Computed values

monoclinic Tl3Sn2TaS6 (#12) was studied in r²SCAN+rVV10, where its average Bader charge of Tl equals 0.61 e, its average Bader charge of Sn equals 1.17 e, its average Bader charge of Ta equals 2.11 e and its average Bader charge of S equals -1.04 e.
Within DFT (r2SCAN), orthorhombic Bi(SeO3)Br (#19) is found to have an average Bader charge of Bi of 1.94 e, an average Bader charge of Se of 2.07 e, an average Bader charge of Br of -0.56 e and an average Bader charge of O of -1.15 e.
trigonal Ba3Ta2MoO9 (#164) was studied in r²SCAN+U, where its average Bader charge of Ba equals 1.57 e, its average Bader charge of Ta equals 2.80 e, its average Bader charge of Mo equals 1.91 e and its average Bader charge of O equals -1.36 e.
Within r²SCAN+U, monoclinic U2Pu3O10 (#12) is found to have an average Bader charge of U of 2.69 e, an average Bader charge of Pu of 2.47 e and an average Bader charge of O of -1.28 e.
orthorhombic Rh2ZrGe (#63) was studied in DFT (r2SCAN), where its average Bader charge of Rh equals -0.87 e, its average Bader charge of Zr equals 1.73 e and its average Bader charge of Ge equals 0.00 e.
tetragonal Hf3Tc2In (#123) was studied in DFT (r2SCAN), where its average Bader charge of Hf equals 1.32 e, its average Bader charge of Tc equals -1.53 e and its average Bader charge of In equals -0.89 e.
orthorhombic Sr3In2Bi4 (#58) was studied in r²SCAN+rVV10, where its average Bader charge of Sr equals 1.39 e, its average Bader charge of In equals 0.30 e and its average Bader charge of Bi equals -1.20 e.
Within DFT (r2SCAN), Y2MnRh4Ge3 (P-4m2) is found to have an average Bader charge of Y of 1.80 e, an average Bader charge of Mn of 0.64 e, an average Bader charge of Rh of -1.01 e and an average Bader charge of Ge of -0.07 e.
tetragonal Sr3Ca12Al (#123) was studied in DFT (r2SCAN), where its average Bader charge of Sr equals 0.86 e, its average Bader charge of Ca equals 0.04 e and its average Bader charge of Al equals -3.09 e.
trigonal Na5Os3O12 (#157) was studied in DFT (r2SCAN), where its average Bader charge of Na equals 0.90 e, its average Bader charge of Os equals 2.54 e and its average Bader charge of O equals -1.01 e.
hexagonal Sc3NiRh2Ga3 (#189) was studied in DFT (r2SCAN), where its average Bader charge of Sc equals 1.57 e, its average Bader charge of Ni equals -0.92 e, its average Bader charge of Rh equals -1.60 e and its average Bader charge of Ga equals -0.20 e.
orthorhombic Hf3Zr6N (#36) was studied in DFT (r2SCAN), where its average Bader charge of Hf equals -0.22 e, its average Bader charge of Zr equals 0.44 e and its average Bader charge of N equals -1.97 e.
Within DFT (r2SCAN), Hf2RhIr (Pmmn) is found to have an average Bader charge of Hf of 1.68 e, an average Bader charge of Rh of -1.33 e and an average Bader charge of Ir of -2.03 e.
orthorhombic LaCuSnSe2S (#63) was studied in DFT (r2SCAN), where its average Bader charge of La equals 1.81 e, its average Bader charge of Cu equals 0.34 e, its average Bader charge of Sn equals 1.05 e, its average Bader charge of Se equals -1.03 e and its average Bader charge of S equals -1.15 e.
orthorhombic La3PSe2 (#71) was studied in r²SCAN+rVV10, where its average Bader charge of La equals 1.60 e, its average Bader charge of P equals -1.89 e and its average Bader charge of Se equals -1.46 e.
Within r²SCAN+U, Rb3CuPd2F9 (C2/m) is found to have an average Bader charge of Rb of 0.91 e, an average Bader charge of Cu of 1.42 e, an average Bader charge of Pd of 1.29 e and an average Bader charge of F of -0.75 e.
Within r²SCAN+rVV10, triclinic tellurium dioxide (#2) is found to have an average Bader charge of Te of 2.45 e and an average Bader charge of O of -1.22 e.
Within DFT (r2SCAN), tetragonal SrPt2Sb2 (#139) is found to have an average Bader charge of Sr of 1.46 e, an average Bader charge of Pt of -0.95 e and an average Bader charge of Sb of 0.21 e.
Within DFT (r2SCAN), Na2RhO3 (C2/m) is found to have an average Bader charge of Na of 0.86 e, an average Bader charge of Rh of 1.54 e and an average Bader charge of O of -1.09 e.
Within r²SCAN+rVV10, triclinic niobium trisulfide is found to have an average Bader charge of Nb of 1.75 e and an average Bader charge of S of -0.58 e.
Within DFT (r2SCAN), monoclinic La6Rh3P (#11) is found to have an average Bader charge of La of 1.23 e, an average Bader charge of Rh of -1.86 e and an average Bader charge of P of -1.82 e.
Within DFT (r2SCAN), orthorhombic CaMgGa (#59) is found to have an average Bader charge of Ca of 1.33 e, an average Bader charge of Mg of 1.32 e and an average Bader charge of Ga of -2.66 e.
Within DFT (r2SCAN), tetragonal ScHf3Pt12 (#123) is found to have an average Bader charge of Sc of 1.73 e, an average Bader charge of Hf of 2.00 e and an average Bader charge of Pt of -0.64 e.
triclinic C36H34N2NiO6 (#2) was studied in r²SCAN+rVV10, where its average Bader charge of N equals -1.32 e, its average Bader charge of H equals 0.06 e, its average Bader charge of Ni equals 1.32 e, its average Bader charge of C equals 0.18 e and its average Bader charge of O equals -1.24 e.